When a Cl atom (bonded to Sn, and to Hf of the surface; Cl-Sn 2.37 Å, Cl-surface Hf 2.92 Å) of intact adsorbed SnCl4 on hydroxylated monoclinic HfO2(-111), with 2.3 terminal OH and 2.3 bridging OH per nm² (coverage 0.76 per nm²) is calculated with r2SCAN+rVV10 (remark: a bond of the surface opens), the height above the topmost non-hydrogen atom of the adsorbate-free surface is 1.0 Å.
We ran r2SCAN+rVV10 on an O atom (in C12H9Co2O6; bonded to C, and to Ru of the surface; O-C 1.24 Å, O-surface Ru 2.19 Å; one of 2 alike) of reacted dicobalt hexacarbonyl tert-butylacetylene (split into C12H9Co2O6 (on O and Ru) and H (on Ru)) on Ru(0001)-(2×2) with 0.25 ML of O in hcp sites (areal coverage of 0.57 per square nanometer) (remark: other products may be lower) and found that its height above the topmost non-hydrogen atom of the adsorbate-free surface is 0.9 Å.
When an N atom (in a molecule with no bond to the surface; bonded to 2 C and Ta; N-C 1.45 to 1.46 Å, N-Ta 1.98 Å) of intact adsorbed Ta(NMe2)5 on β-Si3N4(0001) with 6.0 NH2 and 6.0 NH per nm² (coverage 0.67 per nm²) is calculated with r2SCAN+rVV10, the height above the topmost non-hydrogen atom of the adsorbate-free surface is 3.1 Å.
We ran r2SCAN+rVV10 on an O atom (in C6O5W; bonded to C; O-C 1.15 Å; one of 2 alike) of reacted W(CO)6 (split into C6O5W (on Si and Ti) and O (on Si and Ti)) on bare (001) surface of C54-TiSi2 (areal coverage of 0.64 per square nanometer) (remark: the thin slab distorts; the surface is metastable, as it has a lower form; other products may be lower) and found that its height above the topmost non-hydrogen atom of the adsorbate-free surface is 6.0 Å.
When an F atom (bonded to Mo, and to Ga of the surface; F-Mo 2.11 Å, F-surface Ga 2.04 Å; one of 2 alike) of intact adsorbed MoF6 on bare GaN(10-10) (coverage 1.01 per nm²) is calculated with r2SCAN+rVV10, the height above the topmost non-hydrogen atom of the adsorbate-free surface is 1.6 Å.